{"formula": "L21 ScAg2In", "case": "(110) slab, terminated by ScAg2In over ScAg2In", "xc": "r²SCAN", "outer atoms move out from slab middle (Sc) [Å]": -0.04, "outer atoms move out from slab middle (Ag) [Å]": 0.04, "outer atoms move out from slab middle (In) [Å]": 0.01}
{"formula": "Nb3SBr6Cl", "sg": "P3m1", "xc": "r2SCAN+rVV10", "layer spacing in the crystal [Å]": 6.33, "shortest contact between layers [Å]": 3.58}
{"formula": "TmFe4B", "sg": "P6/mmm", "case": "(10-11) slab, terminated by half a layer of Tm over Fe", "xc": "r²SCAN", "tensile surface stress averaged over directions [N/m]": 0.7}
{"formula": "wurtzite GaN", "sg": "P63mc", "case": "substitutional Ru on the Ga site (RuGa)", "xc": "r2SCAN with HSE06 band edges", "remark": "further charges may be stable", "zero phonon line (hole capture at charge 0) [eV]": 2.34, "relaxation energy (hole capture at charge 0) [eV]": 0.55, "mean phonon energy (hole capture at charge 0) [meV]": 71, "lower bound on the Huang Rhys factor (hole capture at charge 0)": 7.7, "classical barrier to nonradiative capture (hole capture at charge 0) [eV]": 1.47, "emission peak if radiative (hole capture at charge 0) [eV]": 1.79}
{"formula": "MgTe", "sg": "F-43m", "case": "substitutional Zn on the Mg site (ZnMg), growth conditions giving the lowest defect formation energy", "xc": "r2SCAN+rVV10 with HSE06 band edges", "formation energy with Fermi level at valence band top (charge +2) [eV]": 0.66, "formation energy with Fermi level at valence band top (charge +1) [eV]": 0.10, "formation energy with Fermi level at valence band top (charge 0) [eV]": 0.15, "formation energy with Fermi level at valence band top (charge -1) [eV]": 3.97, "formation energy with Fermi level at valence band top (charge -2) [eV]": 6.95}
{"formula": "K2Na4Be2O5", "sg": "P42/mnm", "case": "K vacancy, in the growth that favours it most", "xc": "r2SCAN with HSE06 band edges", "remark": "further charges may be stable", "formation energy with Fermi level in mid gap [eV]": 0.20}
{"formula": "ScNiGa2", "sg": "Cmcm", "case": "(010) slab, terminated by Sc over 2 Ga", "xc": "r²SCAN", "outer atoms move out from slab middle (Sc) [Å]": -0.20}
{"formula": "1T-ZrS2", "case": "substitutional Ta on the Zr site (TaZr), growth conditions giving the lowest defect formation energy", "xc": "r2SCAN+rVV10 with HSE06 band edges", "remark": "further charges may be stable", "formation energy with Fermi level at valence band top (charge +1) [eV]": -0.75}